Computed values

Formula & Symmetry & System & Theory & Result \\
\hline
ordered Sn$_{0.25}$Si$_{0.25}$Ge$_{0.5}$ & P-4m2 & neutral vacant Si site, calculated in a cell of 32 atoms & revPBE+D3(BJ) & theoretical E$_{gap}$ (HOMO-LUMO) 0.000 eV \\
SnGe2SeTe2 & P3m1 & neutral Te vacancy (6-fold site), 24-atom cell, from the pure elements & DFT (r2SCAN) & E$_{form}$ 1.88 eV \\